First-principles data

Within HSE06, La substituting for Th (4-fold site) in Th3N4 [R-3m] (1 in 21) (remark: doubtful: it includes the strain energy of another functional's geometry) is found to have a substitutional energy of 2.45 eV.
Within PBEsol, a monoclinic ordered Sn0.4Ge0.6Te(010) slab [#8] (film 4.3 angstroms in thickness) is found to have an E_vac − E_VBM of 4.39 eV.
a hexagonal rhodium nickel phosphide RhNiP(10-10) slab [#189] (film 5.1 angstroms in thickness) was studied in HSE06, where its density of states within about 0.2 eV of the Fermi energy equals 0.236 states/eV per atom.
orthorhombic scandium silicide Sc2Si3 [#43] was studied in MS1, where its density of states within about 0.2 eV of the Fermi energy equals 0.352 states/eV per atom.